Compound	Space group	Case	Method	Result
UV2O6	P-31m	(11-22) surface	r²SCAN	surface energy γ 1.16 J/m^2
α-quartz SiO2	P3121	-	r²SCAN	magnetization M 0.00 Bohr magnetons per atom
Lu2FeAl3	R-3m	(11-23) surface	r²SCAN	surface energy γ 1.52 J/m^2
cubic Cd3BeTe4	P-43m	-	HSE06+D3	E_f -0.43 eV atom⁻¹
orthorhombic La3Ge2Si2	Immm	-	r²SCAN	area-weighted mean surface energy from the Wulff construction 0.77 J/m^2; surface area fraction of the dominant form on the equilibrium crystal shape 49 %; flatness of the equilibrium crystal shape 1.028; crystal elongation from the Wulff construction 1.25; ECS sphericity 0.90; nanoparticle formation energy (size 5 nm) -0.672 eV atom⁻¹
monoclinic CaMg7Cd16Se16S8	Pm	-	HSEsol	cell volume per atom 26.3 Å3/atom
rhombohedral BaGdO2(11-26)	R-3m	-	r²SCAN	work function φ 2.44 eV
Hf6CoBi2	P-62m	-	r2SCAN+rVV10	modulus of rigidity (G) 70 GPa; Young's modulus (Y) 177 GPa